First-principles data

Formula	Space group	Theory	Remark	m$_{e}$* [m₀]
SrCaSn$_{2}$O$_{6}$	#38	PBEsol	-	0.31
SrZn2Cl4F2	C2/m	r2SCAN	-	0.46
Ca$_{2}$Sb$_{2}$O$_{7}$	#12	r2SCAN	-	0.49
SrBiS$_{2}$Cl	#12	PBEsol	-	0.35
Cu$_{2}$Al$_{2}$SeTe$_{3}$	#5	LDA	-	0.10
MgNb$_{2}$O$_{6}$	#14	r2SCAN	doubtful	1.65
Rb4SeSO6	#156	r2SCAN+D3(BJ)	-	2.15
Cd$_{4}$SnSe$_{5}$	#44	BEEF-vdW	-	0.63
CsBrF2	Pnnm	r2SCAN+D3(BJ)-ATM	doubtful	2.43
YNbO$_{4}$	#65	LDA	-	0.79
BiInF4	C2/c	r2SCAN+SOC	-	0.85
Ba2BO3Br	P321	PBEsol	-	0.50
Mg2AlNbO6	Fm-3m	r2SCAN+rVV10	-	0.35
HgBiSbF8	Cm	r2SCAN+SOC	-	1.27
BaOCl	#12	rev-vdW-DF2	doubtful	1.31
CsRb$_{3}$Na$_{4}$Se$_{2}$Te$_{2}$	#107	PBEsol	-	0.22
CdInGaSe2Te2	C2	r2SCAN	-	0.16
MgScInS$_{4}$	#74	PBEsol	-	0.18
Ag$_{5}$BrI$_{4}$	#139	PBEsol+D3(BJ)	doubtful	0.27
CrSbF$_{6}$	#148	PBEsol	-	0.92
Na$_{2}$ZnSnCl$_{6}$	#146	r2SCAN	-	0.73
Cs2Sr2PAs	P4mm	mTASK	-	0.76
Be$_{2}$Zn$_{3}$S$_{4}$Se	#119	r2SCAN	-	0.47
Y$_{2}$C$_{3}$N$_{6}$	#12	optB88-vdW	-	0.78